Computed values

## Ti4ZnSnN2 (P-6m2)
r2SCAN results
11 component of the elastic stiffness tensor in Voigt notation: 278 GPa
12 component of the elastic stiffness tensor in Voigt notation: 84.4 GPa
13 component of the elastic stiffness tensor in Voigt notation: 97.1 GPa
33 component of the elastic stiffness tensor in Voigt notation: 263 GPa
44 component of the elastic stiffness tensor in Voigt notation: 99.6 GPa

## Ag2MnF6 (P-3)
r2SCAN+U results
11 component of the elastic stiffness tensor in Voigt notation: 54.5 GPa
12 component of the elastic stiffness tensor in Voigt notation: 29.8 GPa
13 component of the elastic stiffness tensor in Voigt notation: 15.6 GPa
33 component of the elastic stiffness tensor in Voigt notation: 29.7 GPa
44 component of the elastic stiffness tensor in Voigt notation: 10.3 GPa
14 component of the elastic stiffness tensor in Voigt notation: -0.7 GPa

## ZrSe2S (P2_1/m)
r2SCAN+rVV10 results
44 component of the elastic stiffness tensor in Voigt notation: 16.2 GPa
55 component of the elastic stiffness tensor in Voigt notation: 4.9 GPa
66 component of the elastic stiffness tensor in Voigt notation: 29.3 GPa
15 component of the elastic stiffness tensor in Voigt notation: -2.0 GPa
25 component of the elastic stiffness tensor in Voigt notation: 1.4 GPa
35 component of the elastic stiffness tensor in Voigt notation: 2.4 GPa

## MgTa4Rh5 (P4/mmm)
r2SCAN results
11 component of the elastic stiffness tensor in Voigt notation: 296 GPa
12 component of the elastic stiffness tensor in Voigt notation: 155 GPa
13 component of the elastic stiffness tensor in Voigt notation: 162 GPa
33 component of the elastic stiffness tensor in Voigt notation: 293 GPa
44 component of the elastic stiffness tensor in Voigt notation: 98.4 GPa
66 component of the elastic stiffness tensor in Voigt notation: 47.4 GPa

## PbMgF6 (R-3)
r2SCAN results
15 component of the elastic stiffness tensor in Voigt notation: -3.6 GPa

## AgGaO(SeO4) (C2/c)
r2SCAN results
46 component of the elastic stiffness tensor in Voigt notation: 2.8 GPa

## Mg2Ag2Zn3 (C2/m)
r2SCAN results
44 component of the elastic stiffness tensor in Voigt notation: 38.4 GPa
55 component of the elastic stiffness tensor in Voigt notation: 23.5 GPa
66 component of the elastic stiffness tensor in Voigt notation: 18.1 GPa
15 component of the elastic stiffness tensor in Voigt notation: -2.0 GPa
25 component of the elastic stiffness tensor in Voigt notation: 7.1 GPa
35 component of the elastic stiffness tensor in Voigt notation: 15.2 GPa

## SrMg2InGe (I4mm)
r2SCAN results
11 component of the elastic stiffness tensor in Voigt notation: 82.4 GPa
12 component of the elastic stiffness tensor in Voigt notation: 24.7 GPa
13 component of the elastic stiffness tensor in Voigt notation: 24.5 GPa
33 component of the elastic stiffness tensor in Voigt notation: 92.9 GPa
44 component of the elastic stiffness tensor in Voigt notation: 40.6 GPa
66 component of the elastic stiffness tensor in Voigt notation: 31.2 GPa

## BiInSe3 (Cmc2_1)
r2SCAN+rVV10 results
remark: elastically unstable
11 component of the elastic stiffness tensor in Voigt notation: 96.7 GPa
12 component of the elastic stiffness tensor in Voigt notation: 22.1 GPa
13 component of the elastic stiffness tensor in Voigt notation: 30.2 GPa
22 component of the elastic stiffness tensor in Voigt notation: 35.4 GPa
23 component of the elastic stiffness tensor in Voigt notation: 4.9 GPa
33 component of the elastic stiffness tensor in Voigt notation: 61.6 GPa

## GaAlTe3 (Cc)
r2SCAN+rVV10 results
44 component of the elastic stiffness tensor in Voigt notation: 16.7 GPa
55 component of the elastic stiffness tensor in Voigt notation: 17.6 GPa
66 component of the elastic stiffness tensor in Voigt notation: 22.2 GPa
15 component of the elastic stiffness tensor in Voigt notation: 7.2 GPa
25 component of the elastic stiffness tensor in Voigt notation: -6.7 GPa
35 component of the elastic stiffness tensor in Voigt notation: -1.0 GPa

## InAl2B28 (P1)
r2SCAN results
45 component of the elastic stiffness tensor in Voigt notation: 9.2 GPa
46 component of the elastic stiffness tensor in Voigt notation: -10.4 GPa
56 component of the elastic stiffness tensor in Voigt notation: -9.6 GPa

## Nb4AlC2P (P-6m2)
r2SCAN results
11 component of the elastic stiffness tensor in Voigt notation: 339 GPa
12 component of the elastic stiffness tensor in Voigt notation: 89.1 GPa
13 component of the elastic stiffness tensor in Voigt notation: 152 GPa
33 component of the elastic stiffness tensor in Voigt notation: 311 GPa
44 component of the elastic stiffness tensor in Voigt notation: 166 GPa

## Yb2Au (Pnma)
r2SCAN results
11 component of the elastic stiffness tensor in Voigt notation: 61.6 GPa
12 component of the elastic stiffness tensor in Voigt notation: 42.4 GPa
13 component of the elastic stiffness tensor in Voigt notation: 33.6 GPa
22 component of the elastic stiffness tensor in Voigt notation: 60.4 GPa
23 component of the elastic stiffness tensor in Voigt notation: 46.5 GPa
33 component of the elastic stiffness tensor in Voigt notation: 83.2 GPa

## Ba3Fe(BO3)3 (R-3)
r2SCAN+U results
15 component of the elastic stiffness tensor in Voigt notation: 11.5 GPa

## Sr3MgZn2 (P4/mmm)
r2SCAN results
11 component of the elastic stiffness tensor in Voigt notation: 42.3 GPa
12 component of the elastic stiffness tensor in Voigt notation: 15.8 GPa
13 component of the elastic stiffness tensor in Voigt notation: 17.9 GPa
33 component of the elastic stiffness tensor in Voigt notation: 35.8 GPa
44 component of the elastic stiffness tensor in Voigt notation: 21.7 GPa
66 component of the elastic stiffness tensor in Voigt notation: 19.6 GPa

## FeV2O6 (C2/c)
r2SCAN+U results
46 component of the elastic stiffness tensor in Voigt notation: 9.8 GPa

## C24H40O2 (P-1)
r2SCAN+rVV10 results
44 component of the elastic stiffness tensor in Voigt notation: 8.9 GPa
55 component of the elastic stiffness tensor in Voigt notation: 5.2 GPa
66 component of the elastic stiffness tensor in Voigt notation: 6.2 GPa
14 component of the elastic stiffness tensor in Voigt notation: 0.1 GPa
15 component of the elastic stiffness tensor in Voigt notation: -0.1 GPa
16 component of the elastic stiffness tensor in Voigt notation: 0.1 GPa

## MgFeF4 (Cmmm)
r2SCAN+U results
44 component of the elastic stiffness tensor in Voigt notation: 52.0 GPa
55 component of the elastic stiffness tensor in Voigt notation: 25.4 GPa
66 component of the elastic stiffness tensor in Voigt notation: 16.2 GPa

## SI2O6 (C2/c)
r2SCAN+rVV10 results
46 component of the elastic stiffness tensor in Voigt notation: -2.3 GPa

## Pr2Co15Al2 (R-3m)
r2SCAN results
11 component of the elastic stiffness tensor in Voigt notation: 237 GPa
12 component of the elastic stiffness tensor in Voigt notation: 116 GPa
13 component of the elastic stiffness tensor in Voigt notation: 87.7 GPa
33 component of the elastic stiffness tensor in Voigt notation: 252 GPa
44 component of the elastic stiffness tensor in Voigt notation: 37.3 GPa
14 component of the elastic stiffness tensor in Voigt notation: -9.8 GPa

## AgCuTiTe3 (C2/m)
r2SCAN+rVV10 results
46 component of the elastic stiffness tensor in Voigt notation: -2.3 GPa

## Ba2Ca2As2O (I4/mmm)
r2SCAN+rVV10 results
11 component of the elastic stiffness tensor in Voigt notation: 109 GPa
12 component of the elastic stiffness tensor in Voigt notation: 33.7 GPa
13 component of the elastic stiffness tensor in Voigt notation: 22.4 GPa
33 component of the elastic stiffness tensor in Voigt notation: 91.8 GPa
44 component of the elastic stiffness tensor in Voigt notation: 24.1 GPa
66 component of the elastic stiffness tensor in Voigt notation: 54.8 GPa

## Y3AgN (Imma)
r2SCAN results
11 component of the elastic stiffness tensor in Voigt notation: 148 GPa
12 component of the elastic stiffness tensor in Voigt notation: 64.5 GPa
13 component of the elastic stiffness tensor in Voigt notation: 45.5 GPa
22 component of the elastic stiffness tensor in Voigt notation: 138 GPa
23 component of the elastic stiffness tensor in Voigt notation: 68.7 GPa
33 component of the elastic stiffness tensor in Voigt notation: 166 GPa

## CuC4N10H10Cl2 (P-1)
r2SCAN+rVV10 results
45 component of the elastic stiffness tensor in Voigt notation: 0.5 GPa
46 component of the elastic stiffness tensor in Voigt notation: 2.7 GPa
56 component of the elastic stiffness tensor in Voigt notation: -2.0 GPa

## IrAuZn2 (Cmmm)
r2SCAN results
11 component of the elastic stiffness tensor in Voigt notation: 312 GPa
12 component of the elastic stiffness tensor in Voigt notation: 162 GPa
13 component of the elastic stiffness tensor in Voigt notation: 123 GPa
22 component of the elastic stiffness tensor in Voigt notation: 200 GPa
23 component of the elastic stiffness tensor in Voigt notation: 169 GPa
33 component of the elastic stiffness tensor in Voigt notation: 248 GPa

## Rh2Pt8Zn (C2/m)
r2SCAN results
11 component of the elastic stiffness tensor in Voigt notation: 360 GPa
12 component of the elastic stiffness tensor in Voigt notation: 210 GPa
13 component of the elastic stiffness tensor in Voigt notation: 168 GPa
22 component of the elastic stiffness tensor in Voigt notation: 346 GPa
23 component of the elastic stiffness tensor in Voigt notation: 209 GPa
33 component of the elastic stiffness tensor in Voigt notation: 366 GPa

## C3H10CdCl2O2S (Pna21)
r2SCAN+rVV10 results
11 component of the elastic stiffness tensor in Voigt notation: 23.2 GPa
12 component of the elastic stiffness tensor in Voigt notation: 11.5 GPa
13 component of the elastic stiffness tensor in Voigt notation: 7.5 GPa
22 component of the elastic stiffness tensor in Voigt notation: 18.6 GPa
23 component of the elastic stiffness tensor in Voigt notation: 8.9 GPa
33 component of the elastic stiffness tensor in Voigt notation: 34.4 GPa

## Rh2GeSb (Pmn21)
r2SCAN results
11 component of the elastic stiffness tensor in Voigt notation: 237 GPa
12 component of the elastic stiffness tensor in Voigt notation: 128 GPa
13 component of the elastic stiffness tensor in Voigt notation: 116 GPa
22 component of the elastic stiffness tensor in Voigt notation: 292 GPa
23 component of the elastic stiffness tensor in Voigt notation: 117 GPa
33 component of the elastic stiffness tensor in Voigt notation: 221 GPa

## Ca2(CO3)F2 (Pbcn)
r2SCAN results
44 component of the elastic stiffness tensor in Voigt notation: 45.5 GPa
55 component of the elastic stiffness tensor in Voigt notation: 49.6 GPa
66 component of the elastic stiffness tensor in Voigt notation: 35.4 GPa

## C12H10Cl3N2Sb (P-1)
r2SCAN+rVV10 results
24 component of the elastic stiffness tensor in Voigt notation: -0.9 GPa
25 component of the elastic stiffness tensor in Voigt notation: -1.9 GPa
26 component of the elastic stiffness tensor in Voigt notation: 21.9 GPa
34 component of the elastic stiffness tensor in Voigt notation: 0.0 GPa
35 component of the elastic stiffness tensor in Voigt notation: 0.2 GPa
36 component of the elastic stiffness tensor in Voigt notation: -5.0 GPa

## AgZnCoF6 (Cc)
r2SCAN+U results
44 component of the elastic stiffness tensor in Voigt notation: 12.0 GPa
55 component of the elastic stiffness tensor in Voigt notation: 12.1 GPa
66 component of the elastic stiffness tensor in Voigt notation: 19.4 GPa
15 component of the elastic stiffness tensor in Voigt notation: -6.5 GPa
25 component of the elastic stiffness tensor in Voigt notation: 5.5 GPa
35 component of the elastic stiffness tensor in Voigt notation: -0.1 GPa

## C12H8MnN4S2 (C2/c)
r2SCAN+rVV10 results
11 component of the elastic stiffness tensor in Voigt notation: 17.0 GPa
12 component of the elastic stiffness tensor in Voigt notation: 10.5 GPa
13 component of the elastic stiffness tensor in Voigt notation: 8.8 GPa
22 component of the elastic stiffness tensor in Voigt notation: 30.5 GPa
23 component of the elastic stiffness tensor in Voigt notation: 12.3 GPa
33 component of the elastic stiffness tensor in Voigt notation: 24.6 GPa